Simulation summary

Within LDA, LuCoC2 (space group Amm2, #38) (remark: doubtful) is found to have a ⟨v_F⟩ of 2.512 10⁵ m/s. Within HSE06, CV2 (space group P-3m1) (remark: doubtful) is found to have a ⟨v_F⟩ of 2.804 10⁵ m/s. BaSrPdZn (space group R3m, #160) (fixed BaSrPdAl cell) was studied in PBEsol (remark: doubtful), where its ⟨v_F⟩ equals 3.181 10⁵ m/s. SrPd (space group R-3m) was studied in vdW-DF-C09 (remark: doubtful), where its ⟨v_F⟩ equals 2.589 10⁵ m/s. ZrInSi2 (space group P4/mmm) (on the lattice of ZrInAl2) was studied in r2SCAN (remark: doubtful), where its ⟨v_F⟩ equals 6.775 10⁵ m/s. Within LDA, VPt (space group P4/mmm) is found to have a ⟨v_F⟩ of 4.686 10⁵ m/s and a ΔE relative to Pmma of -2.74 meV/atom. Within optB88-vdW, CoSe (space group P63/mmc, #194) (remark: doubtful) is found to have a ⟨v_F⟩ of 3.227 10⁵ m/s. Hf2PdIr (space group Fm-3m, #225) was studied in r²SCAN-L (remark: doubtful), where its ⟨v_F⟩ equals 4.685 10⁵ m/s.